First-principles data

## otherwise clean germanium (001)-(2×1) surface, reaction NH* → N* + H* (decomposition of an adsorbed fragment; the group's H moves to a surface Ge atom that is two bonds from its site) bridging the two atoms of one dimer (Ge and Ge), 2.56 nm² cell
HSE06-D3(BJ)//r2SCAN+rVV10 results
remark: r2SCAN+rVV10 missed its lab check on barriers; a state with two lone dangling bonds may have a lower, spin-polarized form; other bonds change too; the forward barrier counts from a state in which a bond has already changed; the surface rearranged as it relaxed
forward barrier from the beginning of the reaction path: 2.38 eV
E_a,rev: 1.06 eV

## clean TiN(100), reaction NH3 → NH2* + H* (dissociative adsorption), 1.16 nm² cell
RPBE//r2SCAN+rVV10 results
remark: r2SCAN+rVV10 missed its lab check on barriers; its electronic state is in doubt
activation energy from the adsorbed state: 1.11 eV
E_TS relative to separated reactants: 0.74 eV
E_a,rev: 0.08 eV

## otherwise H-covered Si(110), reaction Ge2H5* + H* → GeH2* + GeH4(g) (elimination from an adsorbed fragment; the group's GeH3 leaves with the other site's H, and its Ge atom bonds to that site) at two bonded surface atoms (Ge-Ge2H5 and Ge-H), 1.25 nm² cell
HSE06-D3(BJ)//r2SCAN+rVV10 with a ωB97M-V cluster correction results
remark: not checked against measurements; the saddle may be that of another motion
activation barrier, largest rise from a minimum to a saddle: 2.55 eV
reverse-direction barrier height, max rise from a minimum to a saddle: 0.87 eV

## hydrogen-covered InN(0001), reaction GeH4(g) + H* → GeH3* + H2(g) (exchange with a surface group; the molecule's H atom bonds to the surface group's H atom, and the rest of the molecule stays on the surface) at a surface In atom, H on three top atoms in four, 1.30 nm² cell
r2SCAN+rVV10 results
remark: not checked against measurements
activation energy from the adsorbed state: 0.76 eV
E_TS relative to separated reactants: 0.22 eV
reverse activation energy from the adsorbed products: 0.85 eV

## hydroxylated MgO(111), with 13.1 bridging OH per nm², reaction O-H* + ZnEt2 → O-ZnEt* + C2H6 (first ligand exchange), 0.91 nm² cell
r2SCAN+rVV10 results
remark: this method missed its lab check on barriers
activation energy from the adsorbed state: 0.70 eV
TS energy relative to isolated reactants: -0.05 eV
reverse activation energy relative to the adsorbed products: 1.65 eV
maximum rise in energy from any state to a later one on the full reaction and desorption profile: 0.70 eV

## α-quartz SiO2(10-10) with 7.6 vicinal silanols per 100 Å², etch step (*O)3Si(OH) + HF(g) + NH3(g) → (*O)2SiF(OH) + *OH + NH3(g) (HF breaking the Si-O back bond, with NH3 as the proton's relay), 1.31 nm² cell
rev-vdW-DF2//r2SCAN+rVV10 results
remark: r2SCAN+rVV10 missed its lab check on barriers; a higher saddle may lie on the way; a proton is already shared or passed in the adsorbed state
activation energy from the adsorbed state: 1.89 eV

## GaN(0001)-(2×2) with N_ad atoms on an otherwise H-covered surface, reaction OH* + H* → H2O(g) (recombinative desorption) at an adatom and the nearest rest atom (N-H and Ga-OH), 1.05 nm² cell
ωB97M-V//r2SCAN+rVV10 results
remark: r2SCAN+rVV10 missed its lab check on barriers; the saddle may be that of another motion
activation energy: 2.72 eV

## Si(111) with a monolayer of Br (one on each outermost Si atom), etch step (*Si)3SiBr + NH3(g) → (*Si)3Si(NH2) + HBr(g) (NH3 replacing Br), 1.15 nm² cell
HSE06-D3(BJ)//r2SCAN+rVV10 with a ωB97M-V cluster correction results
remark: r2SCAN+rVV10 missed its lab check on barriers
activation energy from the adsorbed state: 1.47 eV
TS energy relative to isolated reactants: 1.32 eV
reverse activation energy relative to the adsorbed products: 1.13 eV
largest forward energy span between any two states of the reaction profile, including desorption: 1.47 eV

## β-Si3N4(0001) (NH2: 6.0/nm², NH: 6.0/nm²), reaction N-H* + Y(MeCp)3 → N-Y(MeCp)2* + MeCpH (first ligand exchange), 1.50 nm² cell
HSE06-D3(BJ)//r2SCAN+rVV10 with a ωB97M-V cluster correction results
remark: r2SCAN+rVV10 missed its lab check on barriers
activation energy from the adsorbed state: 2.00 eV
TS energy relative to isolated reactants: 0.80 eV
reverse activation energy relative to the adsorbed products: 0.96 eV
maximum rise in energy from any state to a later one on the full reaction and desorption profile: 2.00 eV

## fluorinated β-Ga2O3 (010) surface with an F coverage of 11.6 nm⁻², ligand transfer F* + Ga(NMe2)3 → NMe2* + GaF(NMe2)2, which hands NMe2 to a top Ga atom (originally bonded to 3 F and 2 O), 1.37 nm² cell
rev-vdW-DF2//r2SCAN+rVV10 results
remark: r2SCAN+rVV10 missed its lab check on barriers; a higher saddle may lie on the way; the surface is metastable, as it has a lower form
activation energy from the adsorbed state: 1.43 eV
transition state energy with respect to the separated reactants: -1.93 eV
reverse activation energy from the adsorbed products: 1.33 eV
effective activation energy E_a,eff (largest uphill climb from any state to a later one, desorption included): 2.11 eV

## adsorbate-free θ-phase TaN(0001) ending in Ta, etch step NF3(g) → 2 F (each on 3 Ta) + NF (on 3 Ta) (NF3 breaking its N-F bond), 0.89 nm² cell
r2SCAN+rVV10 results
remark: not checked against measurements; the surface is metastable, as it has a lower form
activation energy from the adsorbed state: 0.03 eV
reverse reaction barrier: 11.71 eV
overall barrier (largest rise from any state to a later one): 0.03 eV

## hydroxylated α-Al2O3 (0001) with a bridging OH density of 15.3 nm⁻², reaction O-H* + BMe3 → O-BMe2* + CH4 (first ligand exchange), 1.37 nm² cell
rev-vdW-DF2//r2SCAN+rVV10 results
remark: r2SCAN+rVV10 missed its lab check on barriers
activation energy from the adsorbed state: 1.32 eV
TS energy relative to isolated reactants: 0.84 eV
reverse activation energy relative to the adsorbed products: 2.26 eV
maximum rise in energy from any state to a later one on the full reaction and desorption profile: 1.32 eV